{"compound": "Cs6H4IBr", "space_group": "C2/m", "method": "MS-B86bl", "remark": "doubtful: it includes the strain energy of another functional's geometry", "formation energy referenced to the P-3m1 phases of Cs₃H₂Br and Cs₃H₂I [meV per atom]": 2.321}